Simulation summary

We ran PBE+U on Fe4LiMgO8 [F-43m] (remark: not the ground state) and found that its near-Fermi-level density of states (DOS, window half-width ≈ 0.4 eV) is 0.273 states/eV per atom, its spin polarization P close to the Fermi level is 99.99 % and its maximum local spin moment is 4.069 μ_B.

When the O2Si(0 1 0) surface [Pna2_1] (14.1 Å film) is calculated with DFT (PBEsol), the average nearest-neighbor distance ⟨dNN⟩ is 1.602 Å, the geometric slab thickness excluding atomic radii is 12.99 Å and the closest atom–atom distance is 1.521 Å.

We ran RPBE on a (100) film of TiNbO4 (about 10 Å thick ({110} on the underlying tetragonal axes), with Se for the outermost O) and found that its computed VBM–CBM gap is 0.00 eV.

We ran r2SCAN+rVV10 on Al incorporated on the Si sublattice (site 1 of 3) in Ge2N8Si3Sn [Pm] (1 in 6) and found that its net spin magnetic moment per cell is 1 μ_B and its maximum local spin moment is 0.240 μ_B.

When the InN2Sc(0 0 1) surface [I4_1/amd] (9.1 Å film) is calculated with DFT-LDA, the electron affinity is 3.88 eV.

We ran PBEsol+D3 on the Cs2I6Sn(1 1 1) surface [Fm-3m] (13.3 Å film) and found that its electron affinity is 5.37 eV.

When S8Sn3W [R-3m] is calculated with DFT-LDA, the near-Fermi-level density of states (DOS, window half-width ≈ 0.4 eV) is 0.406 states/eV per atom.

When Ti incorporated on the In sublattice (site 2 of 2) in As3Ga2In [R3] (1 in 4) is calculated with DFT-LDA (remark: doubtful: the moment doesn't fit the electron count, so bands are partly filled on this k-mesh), the net spin magnetic moment per cell is 0.875 μ_B and the maximum local spin moment is 0.738 μ_B.